Simulation summary

monoclinic MgAg2SiS2Se2 [C2, #5] / DFT-LDA / volume: 22.2 A^3/atom
rhombohedral BeHg3S2Te2 [R3m, #160], keeping the BeCd3S2Te2 lattice / GGA-PBEsol / K_0: 56 GPa
rhombohedral vanadium hafnium tantalum sulfide (VHfTaS6) [R-3, #148], R-3 atomic arrangement with 0% mixed pairs / r2SCAN+D3(BJ) / volume: 19.8 A^3/atom
tetragonal Pb4MgSeTe4 [I4/mmm, #139] / r2SCAN meta-GGA / ρ: 7.307 g/cc / average nearest-neighbor distance ⟨d_NN⟩: 2.991 angstrom / a: 4.563 angstrom / unit-cell parameter c: 31.49 angstrom / mean distance between the magnesium site and the 6 closest atoms: 3.099 angstrom